First-principles data

| formula | space group | case | method | remark | result | measured |
|---|---|---|---|---|---|---|
| CrGe | Pnma | spin-paired calculation | r2SCAN | - | shear modulus 92 GPa; Young's modulus 234 GPa | - |
| TlCl₃ | Fdd2 | - | r2SCAN | - | formation energy -0.81 eV/atom | TlCl3 (C2/m): formation enthalpy = -315.1 kJ/mol, or -0.8164 eV/atom (298.15 K) |
| La₂MnGaO₆ | P2₁/c | - | PBE | - | volume 12.5 Å³/atom | - |
| AgIrO₂ | R-3m | - | r2SCAN | - | density 10.37 g/cm³; energy above competing phases 220 meV/atom; cohesive energy 4.41 eV/atom | - |
| K₃N | P4/mmm | - | r2SCAN+rVV10 | - | formation energy 0.39 eV/atom | - |
| Ca₁₄Fe₄O₁₉ | C2/m | - | r2SCAN+U | - | theoretical band gap 0.62 eV | - |
| pyrite-type OsTe₂ | - | spin-paired calculation | r2SCAN | - | formation energy -0.13 eV/atom | - |
| YCo₂B₆ | Immm | - | r2SCAN | - | volume 8.8 Å³/atom | - |
| SrEuNBr | P2/m | - | r2SCAN | the magnetic order is undecided | largest atomic moment 6.68 μB; magnetisation 0.86 T; size of the spin polarisation at Fermi level 100 %; lead of parallel spins over the best other order 3 meV per magnetic atom | - |
| CsRbPt | Pnma | - | PBE | - | volume 40.0 Å³/atom | - |
| Ge₃As₃Te₂ | R-3m | - | r2SCAN+rVV10 | - | formation energy -0.02 eV/atom | - |
| BaAlGeH | P3m1 | - | HSE06 | - | theoretical least direct gap 1.64 eV | - |